{"formula": "orthorhombic Co2NiPtGe2Si2", "sg": "Pmm2", "case": "1/1 superlattice", "xc": "DFT-PBE", "largest spin moment on one atom [μB]": 0.495}
{"formula": "monoclinic Ta2Nb2AsP3", "sg": "Cm", "case": "1/1 superlattice", "xc": "MACE-MPA-0 (machine-learned potential)", "formation energy [eV per atom]": -0.84}
{"formula": "In3Ga3P5As", "sg": "Cm", "case": "1 + 1 superlattice", "xc": "GFN1-xTB (tight binding)", "shear modulus (Hill average) [GPa]": 29.25, "Young's modulus (Hill average) [GPa]": 76.91, "highest zone-centre vibration of the computed cell [cm⁻¹]": 366.4, "Poisson's ratio (Hill average)": 0.315, "Vickers hardness (empirical estimate) [GPa]": 4.416, "longitudinal speed of sound in a polycrystal [km/s]": 4.917}
{"formula": "HfSTe", "case": "2D sheet, two monolayers stacked with a 180° twist, tellurium above tellurium", "xc": "PBE+D3(BJ)", "remark": "doubtful", "work function [eV]": 4.80}
{"formula": "monoclinic HfCl4", "sg": "P2/c", "xc": "PBE+D3(BJ)", "formation energy [eV per atom]": -1.95, "observed": "formation enthalpy = -233.9 kcal/mol, or -2.029 eV/atom"}
{"formula": "orthorhombic Si2CSn", "sg": "Pmn21", "xc": "HSE03", "calculated band gap [eV]": 0.72}
{"formula": "MgZnO2", "sg": "P-4m2", "case": "4 + 4 superlattice", "xc": "DFT-PBEsol", "calculated band gap [eV]": 1.29, "observed": "Mg0.5Zn0.5O (alloy): band gap = 4.5 eV (film)"}
{"formula": "orthorhombic MnFeCo2Pt2Ni2", "sg": "Pmmm", "case": "1/1 superlattice", "xc": "DFT-PBE", "density of states within about 0.4 eV of the Fermi level [states/eV per atom]": 0.967, "spin polarisation near the Fermi level [%]": -25.52, "largest spin moment on one atom [μB]": 3.357}
{"formula": "tetragonal BaSrZrSnO6", "sg": "P4/mmm", "case": "2/2 superlattice", "xc": "DFT-PBE", "remark": "doubtful: it includes the strain energy of another functional's geometry", "formation energy [eV per atom]": -2.65}
{"formula": "trigonal SnGeS3Se", "sg": "P3m1", "case": "1/1 superlattice", "xc": "PET-MAD-S 1.6+D3(BJ) (machine-learned potential)", "shear modulus (Hill average) [GPa]": 19.47, "Young's modulus (Hill average) [GPa]": 49.73, "elastic constant C11 [GPa]": 119.3, "elastic constant C12 [GPa]": 51.23, "elastic constant C13 [GPa]": 11.33, "elastic constant C33 [GPa]": 32.63}
{"formula": "rhombohedral CoRuO3", "sg": "R3c", "xc": "PET-OMat-S (machine-learned potential)", "remark": "not the ground state", "bulk modulus [GPa]": 180}
{"formula": "rhombohedral MoTeSe", "sg": "R3m", "xc": "LAK", "remark": "doubtful: it includes the strain energy of another functional's geometry", "formation energy [eV per atom]": -0.37}
{"formula": "monoclinic Cs2AgAuO2", "sg": "C2/m", "case": "1/1 superlattice", "xc": "r2SCAN+D3(BJ)", "volume [Å³ per atom]": 29.4}
{"formula": "Ruddlesden–Popper Li2SrNb2O7", "sg": "I4/mmm", "xc": "DFT-PBEsol", "formation energy [eV per atom]": -2.79}
{"formula": "monoclinic TiPtSiGe", "sg": "Pm", "case": "1/1 superlattice", "xc": "DFT-PBE", "density of states within about 0.4 eV of the Fermi level [states/eV per atom]": 0.429}
{"formula": "B2CTe", "case": "sheet", "xc": "DFT (LDA)", "density of states within about 0.2 eV of the Fermi level [states/eV per atom]": 0.396}
{"formula": "Na3As-type Na3P", "xc": "revPBE+D3", "calculated band gap [eV]": 0.63}
{"formula": "orthorhombic Fe2CoPt3Rh2", "sg": "Pmm2", "xc": "DFT-PBE", "magnetic moment [μB per atom]": 1.18}
{"formula": "monoclinic SnPtS4", "sg": "C2/m", "xc": "rev-vdW-DF2", "volume [Å³ per atom]": 21.1}
{"formula": "MoSSe", "case": "2D sheet, bilayer, one layer rotated by 180°, S at the hollow site", "xc": "rev-vdW-DF2", "binding energy of the two layers [J/m²]": 0.326}
{"formula": "monoclinic In4Sb3As", "sg": "Cm", "xc": "DFT (LDA)", "formation energy [eV per atom]": -0.11}
{"formula": "Ge2SbScSe5", "case": "2D sheet, parallel bilayer, Se-on-Se stacking", "xc": "DFT (LDA)", "binding energy of the two layers [J/m²]": 0.118}
{"formula": "trigonal Li2FeO2", "sg": "P-3m1", "xc": "DFT-PBEsol", "formation energy [eV per atom]": -1.49}
{"formula": "GeSiO4", "sg": "P21", "xc": "DFT-r2SCAN", "electron effective mass [electron masses]": 0.56}
{"formula": "SnSe2", "case": "sheet, two layers, parallel, Se over a deeper Se", "xc": "DFT (LDA)", "ionization energy [eV]": 6.08}
{"formula": "trigonal EuCd2SbAs", "sg": "P-3m1", "case": "2/2 superlattice", "xc": "DFT (LDA)", "magnetic moment [μB per atom]": 1.39}
{"formula": "rhombohedral Bi2FeRuO6", "sg": "R3", "case": "1/1 superlattice", "xc": "PBE+U", "calculated band gap [eV]": 0.00}
{"formula": "Zr2S2SeTe", "sg": "Cm", "xc": "rev-vdW-DF2", "density of states within about 0.4 eV of the Fermi level [states/eV per atom]": 0.221}
{"formula": "Ba2TiSnO6", "sg": "P4/mmm", "xc": "DFT (LDA)", "volume [Å³ per atom]": 13.1}
{"formula": "InSe", "case": "2D sheet", "xc": "rev-vdW-DF2", "ionization energy [eV]": 6.20}
{"formula": "GeSb2Se4", "case": "sheet, two layers, parallel, Se over Ge", "xc": "rev-vdW-DF2", "calculated band gap [eV]": 0.00}
{"formula": "SnS2", "case": "2D sheet, bilayer, 0° twist, S atop Sn", "xc": "PET-OMAD-S+D3(BJ) (machine-learned potential)", "binding energy of the two layers [J/m²]": 0.470}